Simulation summary

Compound & Symmetry & Method & Remark & Energy of mixing from PbSe and GeSe in the I4/mmm structure [meV/atom] \\
\hline
tetragonal Pb$_3$GeSe$_4$ & I4/mmm & DFT (LDA) & doubtful: the cell and its end members may not have kept one structure & 39.19 \\